{"compound": "Ta in fcc Cu (at the Σ3 (111)[1-10] coherent twin STGB)", "system": "areal solute density 1.51 atoms/nm²", "method": "PBEsol", "remark": "the same calculation in r2SCAN missed its lab check; the solute's site lies off the boundary plane", "segregation energy from its most stable site in bulk Cu (negative if bound) (most stable site) [eV]": 0.00}
{"compound": "reaction of adsorbed N(CH3)2 with adsorbed CH3OH to form adsorbed HN(CH3)2 and CH3O on W(110)", "method": "rev-vdW-DF2", "O-H distance in the transition state (breaking bond) [Å]": 0.99, "N-H distance in the transition state (forming bond) [Å]": 2.35, "magnitude of the transition state's imaginary frequency (rigid slab) [cm-1]": 115, "net Bader charge on the adsorbate in the transition state [e]": -0.52, "zero-point correction to the forward barrier [eV]": -0.01}
{"compound": "Si", "system": "Cu_i-Zn_Si associate, charge 0, spin 1/2, about Cs symmetry, nucleus: Si with 3 Si at 2.34 to 2.36 Å, 1 Cu at 2.53 Å and 1 Zn at 2.55 Å, with the most spin, mean of 2 alike", "method": "DD-PBE0 on HSE06 geometries", "net spin on the atom (in its Voronoi cell) [electrons]": 0.138}
{"compound": "gaseous GaMeCl", "system": "name: chloro(methyl)gallium", "method": "binary-encounter-Bethe (BEB) theory on Hartree-Fock orbitals with an ωB97M-V threshold", "remark": "not checked against measurements", "peak total electron-impact ionization cross section [Å²]": 9.31, "electron energy at the peak of the ionization cross section [eV]": 70}
{"compound": "the reaction RuO(CH2CHCHCH2)* → Ru(CH2CHCHCH2)* + O* on Ru(10-11)", "method": "r²SCAN+rVV10//rev-vdW-DF2", "remark": "this method puts whole depositions too far uphill", "reaction energy (each species adsorbed separately) [eV]": -0.22}
{"compound": "amorphous InGaZnO4 (cooled at 270 K/ps)", "system": "In atom (bonded to 5 O; 3.05 Å from the defect) at interstitial H (charge +1; as a hydroxyl; nearest metals Zn at 2.4 Å, Zn at 2.5 Å, Ga at 2.6 Å, In at 2.8 Å and Zn at 2.8 Å)", "method": "LAK on r²SCAN geometries", "remark": "such values missed their lab check, which had only other elements; a learned potential made the glass; includes a lasting rearrangement of the glass", "quadrupole coupling C_Q of ¹¹⁵In [MHz]": -159}
{"compound": "AlN", "system": "Cr_i center, at the lowest point of the migration energy curve", "method": "r²SCAN", "remark": "the supercell may bias an open shell's anisotropy; not checked against measurements", "lowest principal value of the elastic dipole (positive if it expands the crystal) (charge 0) [eV]": 4.0, "middle principal value of the elastic dipole (positive if it expands the crystal) (charge 0) [eV]": 14.9, "highest principal value of the elastic dipole (positive if it expands the crystal) (charge 0) [eV]": 14.9}
{"compound": "a free-standing (-111) film of 5 cation layers cut from monoclinic (P21/c) ZrO2", "system": "with 1 HF taken up on each face per 44 Å² cell", "method": "PBEsol on r²SCAN+rVV10 geometries", "remark": "not checked against measurements", "surface energy (mean of both faces, relative to the crystal and free HF at 0 K) [J/m2]": 0.44, "energy relative to the bulk monoclinic (P21/c) phase and free HF at 0 K [meV per cation]": 121.0, "energy change from the bare film (per HF taken up, negative if favorable) [eV]": -1.788}
{"compound": "aqueous equilibrium [Ru(H2O)6]³⁺ + P2O7⁴⁻ ⇌ [Ru(P2O7)(H2O)4]⁻ + 2 H2O", "system": "ligand, in any protonation state: pyrophosphate", "method": "PBE0-D3(BJ)/SMD//B3LYP-D4 with no outer waters", "remark": "the same calculation in ωB97M-V/SMD missed its lab check; the method's mean absolute error on like measurements is 8.8 log units", "log10 of the binding constant at 25 °C": 51.3}
{"compound": "4H-SiC", "system": "S_C center, at the h site of C, total magnetic moment 1 μ_B for q = +1 and 0 μ_B for q = 0", "method": "HISS + one-dimensional multiphonon theory with HSE06 coupling", "remark": "from an extrapolated curve; near or past the s-wave limit, so it only shows fast capture; such values missed their lab check badly, and real capture can be far faster", "direct multiphonon capture cross-section at 300 K (electron capture at charge +1) [cm²]": 3.2e-13}
{"compound": "boron- and yttrium-codoped wurtzite AlN, with 4.17% and 4.17% of cation sites occupied, respectively", "system": "zero stress, one Al44B2Y2N48 special quasirandom structure (SQS)", "method": "r²SCAN+rVV10", "remark": "this method missed its lab check", "optical permittivity perpendicular to c": 4.38, "optical permittivity along c": 4.54}
{"compound": "F_O in amorphous In-Ga-Zn-O (In:Ga:Zn = 3:2:1)", "system": "3-fold O site, pre-defect distances 1.86/1.95 Å to Ga and 2.15 Å to In", "method": "HISS", "remark": "a learned potential made the glass; not checked against measurements; one site in one model; includes a lasting rearrangement of the glass", "reaction energy of filling the O vacancy (negative if favourable) (from ½F2, charge 0 when empty and +1 when filled, Fermi level at the conduction band minimum) [eV]": -5.41, "reaction energy of filling the O vacancy (negative if favourable) (from ½F2, charge +2 when empty and +1 when filled, Fermi level at the conduction band minimum) [eV]": -5.13}
{"compound": "SiH4 adsorbed on TiN(111), with a full layer of O in the places of the next N, and H on one O in three", "system": "coverage 1.08 per nm², intact", "method": "r²SCAN+rVV10", "remark": "not checked against measurements; an idealized termination", "adsorption energy (negative if bound) [eV]": -0.31}
{"compound": "reaction H2O* + O* → 2 OH* on Sc/Si-terminated ScSi(010) (axes c < a < b)", "method": "r²SCAN+rVV10//rev-vdW-DF2", "remark": "not checked against measurements; the program warned about an electronic state", "reaction energy (each species adsorbed separately) [eV]": -1.31}
{"compound": "amorphous InGaZnO_x (In/Ga/Zn molar ratio 3/1/2)", "system": "O atom (neighbours Ga at 1.87 Å (which has 4 O), In at 2.17 Å (5 O), In at 2.17 Å (5 O); 2.91 Å from the defect) at an O vacancy (charge +2; the missing O was bonded to 1 In, 1 Ga and 2 Zn; nearest metals Zn at 2.3 Å, In at 2.7 Å, Zn at 2.7 Å, Ga at 2.9 Å and Ga at 3.3 Å)", "method": "LAK ΔSCF on r²SCAN geometries", "remark": "not checked against measurements; a learned potential made the glass; without the cell's charged background, about 0.2 eV higher per unit of positive charge", "core-level O 1s binding-energy shift (relative to its element's mean in the defect-free film) [eV]": 0.28}
{"compound": "Σ15 (5-12)[11-2] symmetric tilt grain boundary in bcc Fe", "method": "r²SCAN", "remark": "not checked against measurements", "work of cleaving the perfect crystal on the boundary's planes [J/m²]": 5.16}
{"compound": "gaseous Cr(CO)3", "system": "name: tricarbonylchromium", "method": "B2GP-PLYP-D3(BJ)//ωB97X-D3(BJ)", "remark": "a ground state's spin is unsure", "vertical ionization energy [eV]": 6.40}
{"compound": "single gas-phase pair of neutral Nb and Cd atoms", "system": "head-on approach along the lowest potential curve found, at the stated c.m. energy", "method": "scalar-relativistic CCSD(T)", "remark": "not checked against measurements", "distance of closest approach (at 3 eV) [Å]": 2.059, "distance of closest approach (at 10 eV) [Å]": 1.776, "distance of closest approach (at 30 eV) [Å]": 1.490, "distance of closest approach (at 100 eV) [Å]": 1.182, "distance of closest approach (at 300 eV) [Å]": 0.930, "distance of closest approach (at 1000 eV) [Å]": 0.695}
{"compound": "the gas-phase reaction GeBr4 + HF → GeFBr3 + HBr", "method": "ωB97M(2)//PBE0-D3(BJ)", "reaction enthalpy at 298 K [kJ/mol]": 14.9}
{"compound": "MoSi2", "space_group": "I4/mmm", "system": "Li_Mo center", "method": "PBEsol on r²SCAN geometries", "remark": "not checked against measurements; may not be converged with the cell's size", "solution energy (against bulk Li and bulk Mo) [eV]": 2.72}
{"compound": "C migration toward the Al-terminated (100) face of RuAl from below", "system": "θ_C = 1.4 nm⁻², IS: lowest subsurface minimum at depth ≤ 2.15 Å, FS: lowest on-surface minimum", "method": "rev-vdW-DF2", "remark": "not checked against measurements", "overall barrier (without zero-point energy) [eV]": 1.06, "zero-point correction to the barrier [eV]": -0.04, "rate prefactor (300 °C) [s⁻¹]": 1.1e+13}
{"compound": "a-Si3N4 with 4.3 NH2/nm² and 4.3 NH/nm²", "system": "reaction [C11H19O2]* + HfCp(NMe2)3 → NMe2* + [C11H19O2]Hf(C5H5)(NMe2)2 (HfCp(NMe2)3 = (cyclopentadienyl)tris(dimethylamido)hafnium) at a full inhibitor layer of 2,2,6,6-tetramethyl-3,5-heptanedione (enol) (bound by Hthd + NH2* → C11H19O2* + NH3; 1.7 per nm²), less one molecule per cell,, 10 Pa gas pressure, 1.16 nm² cell", "method": "transition-state theory on HSE06-D3(BJ)//r²SCAN+rVV10", "remark": "not checked against measurements; from a constrained structure, not a true saddle; its edge-sharing tetrahedra may be unusually reactive; one patch of a glass that a learned potential made; the final products' energy is unknown; the reference layer relaxed to a lower form; the slab has a lower form; with estimated vibrations", "log10 of the net rate per site in s⁻¹, ignoring competing reactions (150 °C)": -60.3, "log10 of the net rate per site in s⁻¹, ignoring competing reactions (250 °C)": -49.8, "log10 of the net rate per site in s⁻¹, ignoring competing reactions (350 °C)": -42.5}
{"compound": "SnCl2 adsorbed on the α-cristobalite SiO2 (101) surface (4.9 single silanols nm⁻²)", "system": "adsorbed as the whole molecule, 0.61 per square nanometre", "method": "r²SCAN+rVV10", "remark": "this method missed its lab check", "adsorption energy (negative if bound) [eV]": -1.11}
{"compound": "amorphous InGaZnO_x (In/Ga/Zn molar ratio 1/1/4)", "system": "O atom (bonded to 3 Zn at 1.88 to 1.99 Å), quenched, defect-free, sample ID 4", "method": "HSE06 on r²SCAN geometries", "remark": "such values missed their lab check; a learned potential made the glass", "quadrupole coupling C_Q of ¹⁷O [MHz]": 4.26}
{"compound": "gaseous Pt(CO)2(PH3)", "system": "name: dicarbonyl(phosphine)platinum", "method": "r²SCAN-D4//ωB97X-D3(BJ)", "remark": "not checked against measurements", "vertical ionization energy [eV]": 8.47, "adiabatic ionization energy [eV]": 7.78, "vertical electron affinity [eV]": 0.75, "adiabatic electron affinity [eV]": 1.02, "anion vertical detachment energy [eV]": 1.04}
{"compound": "bare Ru(0001) vs. a-SiO2 (4.1 OH/nm²)", "system": "initial uptake of RuO4 after the inhibitor thiophene (100 Pa; a full layer wherever it stays), precursor partial pressure 10 Pa", "method": "transition-state theory on r²SCAN+rVV10 (no better than guessing on published processes)", "remark": "this method missed its lab check on sticking probabilities; first steps on ideal surfaces, not a film's selectivity; one patch of a glass that a learned potential made; the limits are for a further step that takes 1 s or no time; the slab has a lower form; this approach missed its lab check on selectivity; uptake on Ru(0001) may be too high", "lower limit of log10 of the uptake rate on Ru(0001) over that on SiO2 (150 °C)": 11.3, "lower limit of log10 of the uptake rate on Ru(0001) over that on SiO2 (250 °C)": 10.0, "lower limit of log10 of the uptake rate on Ru(0001) over that on SiO2 (350 °C)": 9.1, "upper limit of log10 of the uptake rate on Ru(0001) over that on SiO2 (150 °C)": 23.4, "upper limit of log10 of the uptake rate on Ru(0001) over that on SiO2 (250 °C)": 22.0, "upper limit of log10 of the uptake rate on Ru(0001) over that on SiO2 (350 °C)": 21.1}
{"compound": "PtBiSe", "space_group": "P213", "system": "r2SCAN lattice parameters and atomic positions", "method": "r²SCAN+SOC", "ballistic conductance per area (across the (001) plane) [×10¹⁵ S/m²]": 0.356, "ballistic conductance per area (across the (110) plane) [×10¹⁵ S/m²]": 0.335, "ballistic conductance per area (across the (111) plane) [×10¹⁵ S/m²]": 0.341}
{"compound": "reaction of adsorbed Zn(C2H5) with adsorbed MoO2Br2 to form adsorbed Zn(C2H5)Br and MoO2Br on Mo(110)", "method": "RPBE//rev-vdW-DF2", "remark": "only an estimate, as no saddle converged; a reactant or product has no intact minimum", "activation barrier from the separately adsorbed reactants [eV]": 1.05}
{"compound": "second transition state in the aqueous cleavage of the Si-N bond of Si(OH)3-NHSiH3 (a cluster model of silicon nitride) by NH2OH (by its O)", "system": "3 further explicit waters, etchant at 1 mol/L, associative path; at this point: H transfer", "method": "ωB97M-V/SMD//B3LYP-D4", "Si-N Wiberg bond order (bond to the leaving group)": 0.41, "intrinsic atomic orbital charge on the central Si [e]": 1.82, "intrinsic atomic orbital charge on the leaving N [e]": -0.93}
{"compound": "a-Si:H supercell of composition H12Si108 (hydrogen atomic fraction 10%)", "system": "one HCl molecule", "method": "r²SCAN+rVV10", "remark": "not checked against measurements; a learned potential made the glass; for the intact gas, which may also react with the glass", "solution energy at the lowest site (from the free gas, negative if bound, median over 5 cells) [eV]": -0.17, "solution energy at the lowest site with zero-point energy (from the free gas, negative if bound, median over 5 cells) [eV]": -0.14}
{"compound": "gas-phase ion-pair formation e⁻ + BH2(NMe2) → BH2⁺ + NMe2⁻ + e⁻", "method": "CCSD(T)//ωB97X-D3(BJ)", "remark": "not checked against measurements", "thermochemical threshold energy at 0 K [eV]": 13.38}
{"compound": "Ti lattice-matched in-plane to an V(100) substrate", "method": "r²SCAN+rVV10", "remark": "this method missed its lab check on wetting; the slab's magnetism may be an artefact", "energy per atom to add monolayer 1 from the unstrained bulk metal (negative if it wets) [eV]": -0.48, "energy per atom to add monolayer 2 from the unstrained bulk metal [eV]": 0.17, "change in surface energy from the first monolayer, against the bulk metal [J/m²]": -0.87, "binding energy per atom of the first monolayer against free atoms (positive if bound) [eV]": 5.35, "energy per atom to bury the first monolayer under the substrate's top layer [eV]": 0.68}